First-principles data

According to PET-MAD-S 1.6+D3(BJ) (machine-learned potential), the (110) facet of zincblende silicon carbide (hydrogen-terminated film, 12.3 Å thick) has a surface energy relative to the bulk and H2 molecules of 0.283 J/m². According to GGA-PBE, the (11-20) facet of wurtzite SiGe (hydrogen-terminated film, 7.9 Å thick) has a surface energy relative to the bulk and H2 molecules of 0.225 J/m². According to GGA-PBE, the (001) facet of open-framework silicon (Si24) (hydrogen-terminated film, 6.3 Å thick) (remark: doubtful: it includes the strain energy of another functional's geometry) has a surface energy relative to the bulk and H2 molecules of 0.071 J/m². According to GGA-PBE, the (001) facet of germanium-III (hydrogen-terminated film, 7.0 Å thick) (remark: doubtful: it includes the strain energy of another functional's geometry) has a surface energy relative to the bulk and H2 molecules of 0.512 J/m². At the LDA level, the (110) surface of SnGe (F-43m) (10.8 Å film, hydrogen-capped) shows a surface energy relative to the bulk and H2 molecules of 0.269 J/m².